Calculated properties

According to harmonic transition-state theory on r2SCAN+rVV10//rev-vdW-DF2, the reaction Al(N(CH3)2)(dmap)* → Al(dmap)* + N(CH3)2* on Al-terminated NiAl(100) (dmap: 1-dimethylamino-2-propoxide) (remark: the same calculation in rev-vdW-DF2 missed its lab check on barriers) has a decadic logarithm of the forward rate coefficient in s⁻¹ at 200 °C of 5.1, a decadic logarithm of the forward rate coefficient in s⁻¹ at 300 °C of 6.6, a decadic logarithm of the forward rate coefficient in s⁻¹ at 400 °C of 7.7 and a log10(k_rev/s⁻¹) at 300 °C, per site at unit coverages of 4.7.
At the PBEsol on HSE06 geometries level, La on Hf's site next to interstitial Cu in monoclinic HfO2 [P21/c] (charge -1, spin 1/2, about C1 symmetry, nucleus: Hf with 7 O at 2.08 to 2.25 Å and 1 Cu at 2.59 Å, 2.59 Å from the atom with the most spin) (remark: this charge is never the stable one) shows a spin density integrated over the atom's Voronoi cell of 0.110 electrons.
According to GGA-PBEsol, a TiO2/HfO2 superlattice (anatase structure, (001) orientation) (stacking 2/1, fully relaxed, space group C2/c, a ≤ b along ideal anatase axes, single-domain state at 0 K, cell shape and size fixed) (remark: the same calculation in r2SCAN+rVV10 missed its lab check) has a min. principal dielectric constant (static) of 19.3, a second-largest eigenvalue of the total (electronic + ionic) dielectric tensor of 48.3 and an ε_static (largest eigenvalue) of 54.9.
According to r2SCAN on HSE06 geometries, Cr on Ti's site in rutile TiO2 [P42/mnm] (charge -1, spin 3/2, about D2h symmetry, nucleus: Ti with 6 O at 1.93 to 2.02 Å, 3.54 Å from the atom with the most spin, mean of 4 alike) (remark: hardly checked against measurements for such a metal; in a test radical the isotropic part was over 25% off the all-electron value) has an isotropic HFCC of titanium-47 of -0.61 MHz and an A_dip(⁴⁷Ti) (A∥ = A_iso + 2A_dip) of -0.16 MHz.
At the r2SCAN with a full core hole level, an O atom (of a hydroxyl; neighbours Ga at 1.88 Å (which has 4 O), In at 2.12 Å (6 O); H at 0.994 Å; 0.99 Å from the defect) at interstitial H (charge +1; as a hydroxyl; nearest metals Ga at 2.5 Å, In at 2.7 Å, In at 2.7 Å, Ga at 2.8 Å and In at 3.1 Å) in a-In-Ga-O (cation ratio In:Ga = 1:1) (convolved with a 1 eV broadening function, energies calibrated on the observed peak of ZnO) (remark: not checked against measurements; a learned potential made the glass) shows an oxygen K-edge photoabsorption cross section at peak 1 of 2 of 0.91 Mb and an absolute height of the 2nd of 2 peaks in the oxygen K-edge absorption spectrum of 1.49 Mb.
At the rev-vdW-DF2 level, ZrSSe(S-Zr-Se)/PtSe2 in AbC BcA stacking, ZrSSe on top and its atoms listed from the bottom (stacking order: bottom → top, anions: uppercase, in-plane lattices: strained to match) (remark: not checked against measurements; sensitive to the choice of valence shells) shows an interlayer sliding energy measured from the AbC AbC registry of 25.66 meV per unit cell and an interlayer distance between facing atomic planes of 3.029 Å.
At the RPBE//rev-vdW-DF2 level, COOH on Cp-precovered Rh(111) (1.9 Cp/nm²) (supercell area of 1.57 nm²) (remark: the same calculation in rev-vdW-DF2 missed its lab check on clean surfaces) shows a formation energy relative to H2O(g), CH4(g) and H2(g) of 2.19 eV.
At the HSE06 on r2SCAN geometries level, a Ga atom (bonded to 4 O at 1.81 to 1.88 Å) in a-In-Ga-O (cation ratio In:Ga = 3:1) (no defects, quench #5) (remark: such values missed their lab check; a learned potential made the glass) shows a gallium-71 quadrupolar coupling C_Q of 14.4 MHz.
According to RPBE//rev-vdW-DF2, the reaction MoI4(g) + 6 Si2Cl6(g) → MoSi2(s) + 6 SiCl4(g) + 4 SiCl3I(g) (remark: this method missed its lab check, putting depositions too far uphill) has a ΔE_elec of reaction of -3.15 eV, a reaction free energy at 200 °C with each gas at 1 bar of -4.79 eV, a reaction free energy at 300 °C with each gas at 1 bar of -5.09 eV and a reaction free energy at 400 °C with each gas at 1 bar of -5.37 eV.
At the r2SCAN+rVV10 on r2SCAN geometries level, one impact of a neutral 15 eV Ar atom on GaN(0001) with 0.75 ML Cl (three per four top-layer Ga atoms) (normal incidence aimed 1.42 Å from Cl and 0.16 Å from Ga, these being 1.8 Å above and 0.1 Å below the top respectively, slab at 0 K, at F_max on the projectile) (remark: not checked against measurements; one trajectory, not a mean) shows a potential energy change ΔE_pot from the resting slab and far-off projectile of 4.77 eV.
According to r2SCAN ΔSCF on r2SCAN+rVV10 geometries, an N atom (in C2H7NSi; bonded to 2 C and Si; accepting an H bond from O) of the adsorbed product of the step O-H* + O-SiH(NMe2)2* → (O)2SiH(NMe2)* + HNMe2 (earlier: SiH(NMe2)3 binds at O-H and loses NMe2 as HNMe2) on hydroxylated α-Al2O3(0001), with 15.3 bridging OH per nm² (coverage 0.73 per nm²) (remark: not checked against measurements; the product may have lower forms) has a shift in nitrogen 1s binding energy from that of nitrogen bonded to 2 C and Si in tris(dimethylamino)silane vapour of -1.29 eV, an initial-state term of the nitrogen 1s core-level shift (CLS), taking nitrogen bonded to 2 C and Si in an isolated SiH[N(CH₃)₂]₃ molecule as zero of -0.49 eV and a final-state contribution to the N 1s core-level shift vs. N bonded to 2 C and Si in gas-phase SiH(NMe2)3 of -0.80 eV.
According to r2SCAN+rVV10, a freestanding (001)-oriented ZrO2 thin film 8 cation layers thick, cut from the ferroelectric orthorhombic Pca2_1 phase (polarization along the c axis, (1×2) surface cell, 1 O²⁻ added to the positive side and 1 removed from the negative side per 53 Å²) (remark: not checked against measurements; rough, as the bare film leaves this phase) has a total-energy difference from the pristine slab per charge pair introduced at the surfaces (negative = stabilizing) of 2.820 eV.
At the PBEsol ΔSCF on HSE06 geometries level, a C atom (bonded to 3 Si at 1.78 Å; 2.0 Å from the defect's centre; 3.2 Å into the 4H-SiC from the interface at the C face (000-1) of 4H-SiC) at a Si vacancy (charge -3; spin moment 1 μB; 3.8 Å into the 4H-SiC from the interface at the C face (000-1) of 4H-SiC) in a stack of SiO2 on the basal planes of 4H-SiC (remark: atoms' shifts narrowly missed their lab check; one small model of the interface) shows a C 1s chemical shift due to initial-state effects, relative to the same atom in the defect-free system of -2.61 eV and a final-state contribution to the C 1s core-level shift relative to the same atom without the defect of -0.33 eV.
According to r2SCAN on r2SCAN+rVV10 geometries, a surface O atom (bonded to 4 Zn; 0.2 Å below the adsorbate-free surface's top heavy atom; one of 2 alike) beside reacted MoO2Cl2 (split into ClMoO2 (on O and Zn) and Cl (on Zn)) on wurtzite (B4) ZnO with a bare (10-10) surface (adsorbate coverage of 0.75 per nm²) (remark: other products may be lower) has a ground-state q_Bader(O) of -1.27 e, a Bader charge on O in the core-hole state, including the charge of the hole of -0.80 e and a range of initial-state O 1s core-level shifts among like atoms (max − min) of 0.12 eV.
According to HSE06 on r2SCAN geometries, a Ga atom (bonded to 4 O; 2.28 Å from the defect) at interstitial H (charge +1; as a hydroxyl; nearest metals Ga at 2.3 Å, Zn at 2.4 Å, Ga at 2.4 Å, Ga at 2.6 Å and Zn at 2.7 Å) in a-Ga-Zn-O (cation ratio Ga:Zn = 1:2) (remark: such values missed their lab check; a learned potential made the glass) has a gallium-71 quadrupolar coupling C_Q of 7.9 MHz.
At the HSE level, interstitial H near Si3N4-covered polar faces of GaN (amorphous Si3N4 side of interface 1, 1.0 Å in, GaN Ga face (0001), bonds to 1 N when q = +1, to 1 Si when q = -1) (remark: one site in one model; the defect moves or rebonds away from this site; this method missed its lab check) shows a Fermi-contact term A_iso for Ga-69, atom of highest spin density, q = 0 of 2332.0 MHz.
According to r²SCAN, interstitial O near the interface of GeO2 on Ge(001) (0.6 Å into the amorphous GeO2 from interface 1, bonded to 2 Ge at charge 0, bonded to 2 Ge at charge -2, Fermi level at the VBM of Ge, against O2 molecules) (remark: one site in one model; the defect moves or rebonds away from this site; not checked against measurements) has a formation energy for a defect charge of 0 of -2.49 eV.
At the HSE level, a cobalt interstitial defect in ordered Ga0.25Al0.75P [#215] (alloy with an ordered atomic arrangement) (remark: a lower state may be missing; this method missed its lab check) shows an upper limit of the stable charge-state range of 1 e and a lowest thermodynamically stable charge state of 0.00 e.
At the ωB97M-V/SMD//B3LYP-D4 level, the second intermediate in the aqueous cleavage of the Si-O bond of Si(OH)2F-OSi(OH)3 (a cluster model of SiO2) by H3PO4 (no further explicit waters, etchant at 1 mol/L, associative path; at this point: adduct) shows a Si(central)–O(leaving) Wiberg index of 0.29, an intrinsic atomic orbital partial charge on the central silicon atom of 1.97 e and a q_IAO(leaving O) of -0.84 e.
At the optB88-vdW//rev-vdW-DF2 level, CH3OH adsorbed on the Mo(110) surface precovered with 1.8 × 10^14 CH2CHCHCH2/cm² (supercell area of 1.12 nm²) (remark: the same calculation in rev-vdW-DF2 missed its lab check on clean surfaces; the layer has a lower arrangement that the search missed) shows an E_ads (negative if bound) of -0.76 eV and a weakening of adsorption relative to the clean surface (positive if weaker) of 0.11 eV.
According to ωB97M-V/C-PCM//B3LYP-D4, the aqueous cleavage of the Ge-Si bond of Ge(OH)2-Si on an edge of a ten-atom cage cut from silicon and capped with H, as on a (100) face, with Si elsewhere (a cluster model of SiGe) by OH⁻ (explicit solvation by 3 further H2O, 1 mol dm⁻³ etchant, by an associative mechanism) (remark: this method missed its lab check) has a Gibbs energy change ΔG for forming the prereaction complex from the separated reactants at 25 °C of -1.3 kJ mol⁻¹, a G(TS1) − G(separated reactants) for Ge–O formation at 25 °C of 30.3 kJ mol⁻¹, a Gibbs free energy of the first intermediate (adduct) relative to the separated reactants at 25 °C of 12.7 kJ mol⁻¹, a Gibbs energy of the 2nd intermediate with respect to the infinitely separated reactants at 25 °C (bond ruptured, new group attached to the centre) of 33.9 kJ mol⁻¹, a free energy of the H-transfer transition state TS3 relative to the isolated reactants at 25 °C of 59.2 kJ mol⁻¹ and a relative Gibbs energy of the post-reaction complex (25 °C, separated reactants as zero) of 4.9 kJ mol⁻¹.
According to HSE06 ΔSCF on r2SCAN geometries, a Zn atom (with a share of the trapped electrons; neighbours O at 1.99, 2.00 and 2.02 Å; nearest metal Zn at 2.48 Å; 1.78 Å from the defect) at an O vacancy (charge 0; the missing O was bonded to 4 Zn; nearest metals Zn at 1.6 Å, Zn at 1.7 Å, Zn at 1.8 Å, Zn at 2.4 Å and Zn at 3.4 Å) in amorphous In-Zn oxide (In:Zn = 1:2) (remark: not checked against measurements; a learned potential made the glass) has a Zn 2p core-level shift (CLS) from the mean Zn binding energy in the pristine film of -0.12 eV.
At the r²SCAN level, cleavage through a sheet of Co on Ru sites in the (0001) plane of Ru [P63/mmc] (5.26 Co per nm² or 1 per 3 primitive cells of the plane, neutral cell, cut between atomic planes 2.13 Å apart) (remark: not checked against measurements) shows a relaxed work of separation W_sep (both surfaces combined) of 5.37 J/m^2.
According to r²SCAN, an Mo atom inserted into amorphous GeSe2 (0 charge state, average over supercells) (remark: not checked against measurements; a learned potential made the glass; an electronic state is unsure; the guest binds to a flaw of the glass in some cells; a lower path may be missing) has an energy barrier to migrate 10 Å from the most stable site of 2.49 eV.